First-principles data

ωB97M-V//ωB97X-D3(BJ) run on gaseous SnCp2, name: bis(cyclopentadienyl)tin finished: Sn(5p) character of the attached electron's orbital in the anion's rearranged structure = 89 %, C(2p) character of the attached electron's orbital in the anion's rearranged structure = 9 %, rms radius of the added electron's orbital after rearrangement of the anion = 2.2 Å
ωB97M-V//ωB97X-D3(BJ) run on gaseous SnMe3(OAc), name: (acetato)trimethyltin (remark: the ion is at best metastable) finished: Sn(5p) character of the attached electron's orbital in the anion's rearranged structure = 42 %, Sn(5s) character of the attached electron's orbital in the anion's rearranged structure = 21 %, C(2p) character of the attached electron's orbital in the anion's rearranged structure = 15 %, O(2p) character of the attached electron's orbital in the anion's rearranged structure = 10 %, H(1s) character of the attached electron's orbital in the anion's rearranged structure = 5 %, rms radius of the added electron's orbital after rearrangement of the anion = 2.2 Å